First-principles data

Task: estimate the r²SCAN+rVV10 result for CsHf2Zr2N5 in #166 (NSP calculation).
Answer: enthalpy of formation -1.73 eV/atom